DFT results

[r2SCAN with spin–orbit coupling] ZrP2 (space group Pnma), holes (remark: The undoped crystal's own electrons and holes change the coefficient by 10 μV/K or more up to 10²¹ per cm³ at 300 K, up to 10²¹ at 600 K and up to 10²¹ at 900 K, and the second set's often at heavier doping and lower temperature too. Those values, of which some even have their sign reversed, hang on the overlap, and on giving electrons and holes the same relaxation time. r2SCAN can close a real gap. HSE06 gives these bands no gap): Seebeck coefficient at 600 K and a carrier concentration of 1e+18 cm⁻³ = -8 μV/K, Seebeck coefficient at 600 K and a carrier concentration of 1e+19 cm⁻³ = -8 μV/K
[HSE06 with spin–orbit coupling] orthorhombic KC3O3 (space group Fddd), holes: Seebeck coefficient at 900 K and a carrier concentration of 1e+18 cm⁻³ = 752 μV/K, Seebeck coefficient at 900 K and a carrier concentration of 1e+19 cm⁻³ = 554 μV/K, Seebeck coefficient at 900 K and a carrier concentration of 1e+20 cm⁻³ = 355 μV/K, Seebeck coefficient at 900 K and a carrier concentration of 1e+21 cm⁻³ = 151 μV/K
[r2SCAN+rVV10] orthorhombic Ba2P (space group Pnnm): nearest-neighbour bond length d(Ba–P) = 3.19 angstrom
[r2SCAN with spin–orbit coupling] orthorhombic Co5Ni2Rh (space group Pmmn): orbital moment per Rh atom (M ∥ a) = 0.054 μ_B, m_orb(Rh) for M ∥ c = 0.059 μ_B
[r2SCAN with spin–orbit coupling] monoclinic V6Rh5Ir (space group C2/m): MCA constant = 0.20 MJ/m³, magnetic anisotropy energy (MAE) = 0.10 meV per magnetic atom
[r²SCAN] a-Te0.5Ge0.33As0.17 (remark: a learned potential made the glass): static dielectric constant ε0 = 21.853
[r²SCAN] orthorhombic La2Ir2Ag (space group Immm), 193Ir Mössbauer spectrum: electric quadrupole splitting at the iridium nucleus = 4.75 mm/s, iridium electric field gradient (Vzz) = 28.4 ×10²¹ V/m², EFG asymmetry parameter η at the Ir site = 0.73
[r²SCAN] orthorhombic Zr3Ir2Pd (space group Cmmm), 193Ir Mössbauer spectrum: electric quadrupole splitting at the iridium nucleus = -0.73 mm/s, iridium electric field gradient (Vzz) = -4.72 ×10²¹ V/m², EFG asymmetry parameter η at the Ir site = 0.14
[r2SCAN with spin–orbit coupling] tetragonal MnRhPdIn (space group I-4m2): MCA constant = 0.38 MJ/m³, magnetic anisotropy energy (MAE) = 0.15 meV per magnetic atom
[r²SCAN] hexagonal Hf3Ni2AuZn3 (space group P-62m): gold electric field gradient (Vzz) = 17.1 ×10²¹ V/m², EFG asymmetry parameter η at the Au site = 0.00, absolute value of the nuclear quadrupole coupling constant of gold = 227 MHz, frequency of the uppermost Au NQR line = 113 MHz
[r²SCAN] tetragonal Ti3Ir2Pt (space group P4/mmm), 193Ir Mössbauer spectrum: electric quadrupole splitting at the iridium nucleus = 1.56 mm/s, iridium electric field gradient (Vzz) = 10.1 ×10²¹ V/m², EFG asymmetry parameter η at the Ir site = 0.00
[r2SCAN with spin–orbit coupling] hexagonal Ba3ZnRu2O9 (space group P63/mmc): m_orb(Ru) for M ∥ c = -0.012 μ_B, orbital moment per Ru atom (M ∥ a) = -0.013 μ_B
[r²SCAN] BaAgPdF6 (space group P1): root-mean-square displacement of Ag along one axis at 0 K = 0.056 angstrom, root-mean-square displacement of Ba along one axis at 0 K = 0.039 angstrom, root-mean-square displacement of Pd along one axis at 0 K = 0.037 angstrom, root-mean-square displacement of F along one axis at 0 K = 0.069 angstrom
[vdW-DF-cx] body-centered cubic rubidium: elastic constant C33 = 3.0 GPa, elastic constant C44 = 2.1 GPa, elastic constant C66 = 2.1 GPa; vs experiment: C44 1.71 GPa (cubic, single crystal, 170 K)
[r²SCAN] tetragonal ScHfZn2 (space group P4/mmm): nearest-neighbour bond length d(Hf–Zn) = 2.86 angstrom, nearest-neighbour bond length d(Sc–Zn) = 2.86 angstrom
[HSE06 with spin–orbit coupling] orthorhombic Ag3VSe2S2 (space group Cmm2) (remark: The electrons are so heavy that they may hop rather than move in bands, which the calculation assumes): σaa/τ at zero doping and T = 900 K = 0.0011 ×10¹⁸ per Ω m s, undoped conductivity σ along lattice vector b divided by scattering time τ at 900 K = 0.0012 ×10¹⁸ per Ω m s, ratio of c-axis electrical conductivity to relaxation time at 900 K without doping = 0.0010 ×10¹⁸ per Ω m s
[HSE06] monoclinic Y5Ir2O12 (001) surface (space group C2/m), top layer half a plane of Ir, then 2 O, from the bulk band edges: conduction band minimum below the vacuum level = 5.65 eV
[r2SCAN with spin–orbit coupling] tetragonal FeNi12Cu3 (space group P4/mmm): m_orb(Fe) for M ∥ c = 0.052 μ_B, orbital moment per Fe atom (M ∥ a) = 0.050 μ_B
[r²SCAN] Fe2AlSi (space group Pm-3m): Curie temperature TC = 18 K, mean-field transition temperature TMF = 21 K, Curie–Weiss temperature = 21 K, magnon energy bandwidth = 97 meV
[r2SCAN with HSE06 band edges] Ba on InAlAs2(001) (remark: this method failed a lab check: a barrier's change between two contacts on one III–V crystal; this method failed a lab check: a barrier's change between two nitrides or other such compounds on Si or Ge): Schottky barrier height for electrons = 0.46 eV, Schottky barrier height for holes = 0.90 eV
[r2SCAN with spin–orbit coupling] CrAu6Zn (space group P4/mmm): m_orb(Cr) for M ∥ c = -0.031 μ_B, orbital moment per Cr atom (M ∥ a) = -0.022 μ_B
[r2SCAN with HSE06 band edges] BiSb3O9 (space group P21/m), W on Sb's site, site 2a at 0 0 0 (remark: further charges may be stable): charge-state transition level (1+/0) referenced to the VBM = 3.12 eV, donor ionization energy (1+/0) = 0.56 eV
[r2SCAN with HSE06 band edges] interface between IrSn2 and InAlAs2 (001) (remark: this method failed its lab check): Schottky barrier height for electrons = 0.79 eV, Schottky barrier height for holes = 0.57 eV
[r2SCAN+rVV10] Ag2HgSiTe2Se2 (space group C2): root-mean-square displacement of Ag along one axis at 0 K = 0.059 angstrom, root-mean-square displacement of Hg along one axis at 0 K = 0.051 angstrom, root-mean-square displacement of Si along one axis at 0 K = 0.051 angstrom, root-mean-square displacement of Te along one axis at 0 K = 0.044 angstrom, root-mean-square displacement of Se along one axis at 0 K = 0.047 angstrom